gaseous Fe(NH2), name: amidoiron by ωB97M-V//ωB97X-D3(BJ) (remark: not checked against measurements; a ground state's spin is unsure) -> adiabatic electron affinity 1.15 eV
C2H4 adsorbed on OH-terminated amorphous SiO2 (4.1 OH nm⁻²), coverage 0.69 per nm², reacted: 1 of its C on 1 Si, 1 of its C on 1 O, inserted into a surface bond, and in the surface 1 Si-O bond opened by HSE06-D3//r²SCAN+rVV10 (remark: the same calculation in r2SCAN+rVV10 missed its lab check; one small patch, and a learned potential made the glass; the surface is metastable, as it has a lower form; other products may be lower) -> reactive adsorption energy from the gas (negative if exothermic) -0.62 eV
hydroxylated monoclinic HfO2(-111), with 2.3 terminal OH and 2.3 bridging OH per nm², Hf atom (in C4H11HfN2; bonded to 2 N and C, and to 2 O of the surface) of the adsorbed product of the step O-Hf(NMe2)3* → O-Hf(NMe2)(NMeCH2)* + HNMe2 (earlier: Hf(NMe2)4 binds at O-H and loses NMe2 as HNMe2), coverage 0.76 per nm² by r²SCAN ΔSCF on r²SCAN+rVV10 geometries (remark: its lab check passed, but had no case like this; the product may have lower forms; less sure for a transition metal in a compound) -> core-level Hf 4f7/2 binding-energy shift (relative to the substrate's own line) -0.87 eV, initial-state part of the Hf 4f7/2 shift (relative to the substrate's own line) -0.86 eV, final-state (screening) part of the Hf 4f7/2 shift (relative to the substrate's own line) -0.01 eV
amorphous In-Ga-Zn-O (In:Ga:Zn = 1:1:4), O atom (neighbours Ga at 1.87 Å (which has 4 O), Zn at 1.92 Å (4 O), Zn at 2.05 Å (4 O), In at 2.27 Å (6 O); 3.22 Å from the defect) at interstitial H (charge -1; as H on metal; nearest metals Ga at 1.5 Å, In at 2.3 Å, Zn at 2.5 Å, Zn at 2.5 Å and Zn at 3.1 Å) by DFT (r2SCAN) (remark: such values missed their lab check; a learned potential made the glass; usually not the lowest form at this charge; includes a lasting rearrangement of the glass) -> quadrupole coupling C_Q of ¹⁷O 2.21 MHz, field-gradient asymmetry η 0.52
an isolated pair of neutral Mg and Cl atoms, lowest electronic state found, head-on collision, by centre-of-mass energy by scalar-relativistic MP2 (remark: not checked against measurements) -> distance of closest approach (at 1000 eV) 0.3994 Å, distance of closest approach (at 3000 eV) 0.2417 Å
gaseous SiCl2(NMe3) by PBE0-D3(BJ) -> dipole moment 6.05 D, HOMO energy -6.20 eV, calculated HOMO-LUMO gap 5.71 eV, zero-point energy 334.0 kJ/mol, standard entropy at 298 K 401 J/(mol K), harmonic wavenumber of the strongest infrared band 458 cm-1
gas-phase dissociative ionization e⁻ + ZrMeCl → ZrCl + CH3⁺ + 2 e⁻ by CCSD(T)//ωB97X-D3(BJ) (remark: not checked against measurements; a ground state's spin is unsure) -> thermochemical threshold energy at 0 K 12.98 eV
reactant-complex minimum on the gas-phase potential energy surface for the silylation CuCl + SiH4 → Cu(SiH3) + HCl, singlet by ωB97X-D3(BJ) -> H-Cl distance (bond that the reaction forms) 3.67 Å, H-Cl Mayer bond order (bond that the reaction forms) 0.00
Ir(111), with a quarter layer of O in fcc hollows (2×2), Xe atom (bonded to Ir of the surface) of reacted XeF2 (split into Xe (on Ir) and 2 × F (on Ir)), coverage 0.98 per nm² by RPBE ΔSCF on r²SCAN+rVV10 geometries (remark: its lab check passed, but had no case like this; other products may be lower) -> core-level Xe 3d5/2 binding energy (from the Fermi level, calibrated to one measured line) 669.42 eV
surface step N2H4* + F* → NH2NH* + HF* on the (110) face of tungsten by harmonic transition-state theory on RPBE//rev-vdW-DF2 (remark: a lower minimum lies just before the saddle) -> log10 of the forward rate constant in s⁻¹ (200 °C, per site at unit coverages) 7.1, log10 of the forward rate constant in s⁻¹ (300 °C, per site at unit coverages) 8.3, log10 of the forward rate constant in s⁻¹ (400 °C, per site at unit coverages) 9.1
isolated N⁰–Ne⁰ atom pair, lowest electronic state found, positive if the Ne end is positive by scalar-relativistic r²SCAN -> dipole moment (0.7 Å apart) 5.37 D, dipole moment (0.8 Å apart) 5.00 D, dipole moment (0.9 Å apart) 4.57 D, dipole moment (1 Å apart) 4.18 D, dipole moment (1.1 Å apart) 3.76 D, dipole moment (1.2 Å apart) 3.30 D
additional C atom in a-Ru50Ta50, in one cell, at the most stable site, with nearby atoms Ru 2.10, Ta 2.14, Ta 2.15, Ru 2.17, Ta 2.17, Ta 2.21 Å away by DFT (r2SCAN) (remark: a learned potential made the glass) -> Bader charge of C -1.58 e, rough partial volume of C 5.5 Å³, largest displacement of a host atom (one of Ta) 0.45 Å
wurtzite Al0.75Sc0.25N alloyed with La at 12.5% of the cation sites, stress-free, one quasi-random Al30Sc12La6N48 cell by r²SCAN+rVV10 -> effective coordination number of N 3.5, mean bond length of N 1.962 Å
the reaction NH3* → NH2* + H* on Al/Rh-terminated RhAl(110) by RPBE//rev-vdW-DF2 (remark: not checked against measurements) -> reaction energy (each species adsorbed separately) 0.07 eV
gas-phase reaction SiH3(NEt2) + HF → SiH2F(NEt2) + H2 by PBE0-D3(BJ) -> magnitude of the transition state's imaginary frequency 1040 cm-1, F-H distance in the transition state (breaking bond) 1.199 Å, Si-H distance in the transition state (breaking bond) 1.711 Å, H-H distance in the transition state (forming bond) 0.971 Å, Si-F distance in the transition state (forming bond) 2.004 Å
wurtzite Al0.75Sc0.25N with B on 12.5% of the cation sites, stress-free, one quasi-random Al30Sc12B6N48 cell, uniform polarization reversal through the layered hexagonal structure by r²SCAN+rVV10 -> spontaneous polarization (half the charge switched along c) 114.6 μC/cm², mean travel of the anions relative to the cations 1.016 Å, effective charge of an anion over its travel -3.03 e
gas-phase ion-pair dissociation e⁻ + RuO3F2 → RuO2F2⁺ + O⁻ + e⁻ by B2GP-PLYP-D3(BJ)//ωB97X-D3(BJ) (remark: not checked against measurements; spin-contaminated) -> thermochemical threshold energy at 0 K 10.70 eV
shorted metal-ferroelectric-metal structure of Pca2_1 Hf0.5Zr0.5O2(001) with Mo(110) as top and bottom electrodes, 8 cation planes thick, ordered alloy, bcc Mo strained to fit the film, abrupt single-domain model, polarization counted from cubic fluorite, with 1/2 O removed for each outermost cation at its top interface, polarized away from the top interface by LDA on r²SCAN+rVV10 geometries (remark: not checked against measurements) -> shift of the top interface's electron barrier from the stoichiometric interface's -0.13 eV
orthorhombic platinum digermanide (PtGe2) (No. 58), r2SCAN structure, axes c < a < b by LAK -> product ρλ of resistivity and mean free path (constant mean free path, along a) 21.7 ×10⁻¹⁶ Ω m², product ρλ of resistivity and mean free path (constant mean free path, along b) 13.8 ×10⁻¹⁶ Ω m², product ρλ of resistivity and mean free path (constant mean free path, along c) 19.2 ×10⁻¹⁶ Ω m², product ρλ of resistivity and mean free path (constant mean free path, from the conductivity's mean over directions) 17.6 ×10⁻¹⁶ Ω m²
gas-phase ion-pair dissociation e⁻ + CFI → CF⁺ + I⁻ + e⁻ by B2GP-PLYP-D3(BJ)//ωB97X-D3(BJ) (remark: not checked against measurements) -> thermochemical threshold energy at 0 K 8.16 eV
ferroelectric lithium niobate (No. 161), interstitial Ni atom, in the growth that favours it most, with chemical potentials relative to the elements of 0 eV for Ni by r²SCAN with HSE06 band edges (remark: a lower state may be missing; not checked against measurements) -> formation energy with Fermi level at valence band top (charge +4) -9.29 eV, formation energy with Fermi level at valence band top (charge +3) -7.35 eV, formation energy with Fermi level at valence band top (charge +2) -5.41 eV, formation energy with Fermi level at valence band top (charge +1) -1.30 eV, formation energy with Fermi level at valence band top (charge 0) 2.80 eV, formation energy with Fermi level in mid gap -0.38 eV
Ru(0001) (clean surface), reaction [C5H6O2]H* + Hf(OtBu)4 → [C5H6O2]Hf(OtBu)3* + tBuOH (Hf(OtBu)4 = tetrakis(tert-butoxo)hafnium) at a full inhibitor layer of acetylacetone (enol) (bound by Hacac → C5H7O2* + ½ H2; 2.5 per nm²), less one molecule per cell,, 1.57 nm² cell, gas at 10 Pa by transition-state theory on r²SCAN+rVV10 (remark: not checked against measurements; an unconfirmed saddle; with estimated vibrations) -> Arrhenius activation energy of the reaction from the adsorbed state (250 °C) 0.63 eV, log10 of the prefactor of the reaction from the adsorbed state in s⁻¹ (250 °C) 11.8, log10 of the rate constant of the reaction from the adsorbed state in s⁻¹ (250 °C) 5.7, log10 of the reverse rate constant in s⁻¹ (250 °C) 10.9, log10 of the reaction probability per collision (250 °C) -3.8
second transition state in the aqueous cleavage of the Si-Si bond of SiH2(SiH3)-SiH3 (a cluster model of silicon) by H2F3⁻, 3 further explicit waters, etchant at 1 mol/L, associative path; at this point: Si-Si breaks and 2 H transfers by B3LYP-D4/C-PCM -> Si-Si distance (bond to the leaving group) 3.321 Å, magnitude of the imaginary frequency 508 cm-1
fluorinated bixbyite In2O3(111), with 3.4 bridging F per nm², after replacing 1.7 O per nm² by 2 F each, 1.78 nm² cell by r²SCAN+rVV10 -> number of broken back bonds in the cell 0.0